Computed values

Within r2SCAN, Pd₉PtIn₂ intermetallic [P4/mmm] is found to have a plasma frequency of 3.80 eV, a √⟨v_F²⟩ of 3.00 ×10⁵ m/s, a product of resistivity and mean free path of 12.4 ×10⁻¹⁶ Ω m², a lowest free-carrier plasma energy of 3.10 eV, a maximum plasma energy ħω_p of 4.10 eV and a ρ × λ (best axis) of 10.9 ×10⁻¹⁶ Ω m².
LaRhGeF [P4/nmm] was studied in r2SCAN, where its plasma frequency equals 2.67 eV, its √⟨v_F²⟩ equals 2.96 ×10⁵ m/s, its product of resistivity and mean free path equals 23.7 ×10⁻¹⁶ Ω m², its lowest free-carrier plasma energy equals 0.61 eV, its maximum plasma energy ħω_p equals 3.24 eV and its ρ × λ (best axis) equals 16.3 ×10⁻¹⁶ Ω m².
Pt2InGa3 [Pmc21] was studied in r2SCAN, where its plasma frequency equals 5.53 eV, its √⟨v_F²⟩ equals 7.66 ×10⁵ m/s, its product of resistivity and mean free path equals 13.3 ×10⁻¹⁶ Ω m², its lowest free-carrier plasma energy equals 4.45 eV, its maximum plasma energy ħω_p equals 6.13 eV and its ρ × λ (best axis) equals 11.2 ×10⁻¹⁶ Ω m².
Within r2SCAN+rVV10, LaGaSb2 [P6/mmm] is found to have a plasma frequency of 3.29 eV, a √⟨v_F²⟩ of 6.82 ×10⁵ m/s, a product of resistivity and mean free path of 33.8 ×10⁻¹⁶ Ω m², a lowest free-carrier plasma energy of 2.26 eV, a maximum plasma energy ħω_p of 4.72 eV and a ρ × λ (best axis) of 18.0 ×10⁻¹⁶ Ω m².
Within r2SCAN, LaMgAu₄In₂ intermetallic [R3̄m] is found to have a plasma frequency of 5.26 eV, a √⟨v_F²⟩ of 8.04 ×10⁵ m/s, a product of resistivity and mean free path of 15.0 ×10⁻¹⁶ Ω m², a lowest free-carrier plasma energy of 3.78 eV, a maximum plasma energy ħω_p of 5.86 eV and a ρ × λ (best axis) of 12.6 ×10⁻¹⁶ Ω m².
Within r2SCAN+U+rVV10, Cs₃Cu₂HgCl₉ (cesium copper mercury chloride) [P3̄m1] is found to have a plasma frequency of 2.15 eV, a √⟨v_F²⟩ of 4.28 ×10⁵ m/s, a product of resistivity and mean free path of 46.6 ×10⁻¹⁶ Ω m², a lowest free-carrier plasma energy of 2.02 eV, a maximum plasma energy ħω_p of 2.21 eV and a ρ × λ (best axis) of 44.3 ×10⁻¹⁶ Ω m².
Fe4Co [R-3m] was studied in r2SCAN, where its plasma frequency equals 5.93 eV, its √⟨v_F²⟩ equals 6.65 ×10⁵ m/s, its product of resistivity and mean free path equals 11.3 ×10⁻¹⁶ Ω m², its lowest free-carrier plasma energy equals 5.76 eV, its maximum plasma energy ħω_p equals 6.02 eV and its ρ × λ (best axis) equals 10.7 ×10⁻¹⁶ Ω m².
BaLaAl4 [F-43m] was studied in r2SCAN, where its plasma frequency equals 4.12 eV, its √⟨v_F²⟩ equals 5.87 ×10⁵ m/s and its product of resistivity and mean free path equals 18.2 ×10⁻¹⁶ Ω m².